{"formula": "GeO8SiSnZr", "sg": "I-4m2", "xc": "BLYP", "bulk modulus [GPa]": 153}